Computed values

With r2SCAN+rVV10, we obtain for NaLaLiInCl6 [R3] (remark: doubtful: the cell and its end members may not have kept one structure) a mixing energy relative to NaLaIn<sub>2</sub>Cl<sub>6</sub> and NaLaLi<sub>2</sub>Cl<sub>6</sub> in the R3 structure of 32.78 meV atom⁻¹.